An Al atom (bonded to 3 H and N, and to O of the surface) of intact adsorbed AlH3(NEtMe2) on α-cristobalite SiO2(101) with 4.9 single silanols per nm² (coverage 0.61 per nm²) was studied in r²SCAN on r²SCAN+rVV10 geometries, where its atoms-in-molecules (AIM) charge on Al in the ground state equals 2.26 e, its q_Bader(Al) with the core hole (hole charge included) equals 2.26 e and its ΔN_Bader of the adsorbate (core-hole state minus ground state, overestimates charge transfer) equals 0.15. Within r²SCAN+rVV10, 1H-MoSe2 monolayer, free-standing, with one top-side Se point vacancy and one Sc atom (at the energy maximum along the penetration reaction coordinate) is found to have a deformation energy, E_def, of the 2D sheet of 5.24 eV. Within LAK on r²SCAN geometries, an In atom (bonded to 6 O; 2.48 Å from the defect) at interstitial H (charge +1; as a hydroxyl; nearest metals Zn at 2.4 Å, In at 2.5 Å, Zn at 2.6 Å, Ga at 3.3 Å and Ga at 3.7 Å) in a-InGaZnO4 at a low density of 4.75 g/cm³ (remark: such values missed their lab check, which had only other elements; a learned potential made the glass) is found to have a ¹¹⁵In C_Q of 258 MHz. Within ωB97M-V//r²SCAN+rVV10, the reaction Hf* + NbCl5(g) → [1 Nb in Hf's place, with 1 Cl adsorbed]* + HfCl4(g) at a top Hf atom (originally bonded to 5 O) on clean amorphous HfO2 surface (in-plane supercell area: 1.19 nm2) (remark: not checked against measurements; one patch of a glass that a learned potential made) is found to have a reaction energy ΔE of the surface conversion of -1.54 eV. Within optB88-vdW//rev-vdW-DF2, the reaction H2O* + O* → 2 OH* on Si-terminated PtSi(011) (axes b < a < c) (remark: the same calculation in rev-vdW-DF2 missed its lab check; the surface itself rearranges) is found to have an E_act vs. separately adsorbed reactants of 0.02 eV. Within r²SCAN-D4//ωB97X-D3(BJ), the process e⁻ + C3H8 → C2H5⁻ + CH3 (DEA, gas phase) (parent molecule: propane) (remark: not checked against measurements) is found to have a 0 K thermochemical threshold energy of 3.81 eV. A C atom (in C6MoO6; bonded to O and Mo, and to N of the surface) of reacted Mo(CO)6 (turned into C6H2MoNO6 (with NH2 from the slab, on Si)) on amorphous Si3N4 with 4.3 NH2 and 4.3 NH per nm² (coverage 0.86 per nm²) was studied in r²SCAN on r²SCAN+rVV10 geometries (remark: one small patch, and a learned potential made the glass; the surface is metastable, as it has a lower form; other products may be lower), where its atoms-in-molecules (AIM) charge on C in the ground state equals 1.05 e. Within PBEsol, the band of the umbrella of SiH3 bonded to Ge (2 modes per cell) at the reacting site after the step Si2H6(g) → SiH3* + SiH3* (at neighbouring atoms of two dimers in one row (bare Ge and bare Ge)) on otherwise H-covered Si(001)-2×1 (2.4 nm² cell) (remark: not checked against measurements; the product may have lower forms; rough, from few k-points) is found to have an IR intensity per cell summed over both in-plane directions of 280 km/mol.